DFT results

PBEsol run on Mo Σ7 (321)[1̄11] symmetric tilt GB (bcc) containing Mn, 0.93 nm² per solute atom (remark: only its sign in r2SCAN was checked against measurements) finished: Δ(2γ_int) per solute atom in the Rice-Wang model, solute at its most stable site on either fracture surface (negative = embrittling) = 0.31 eV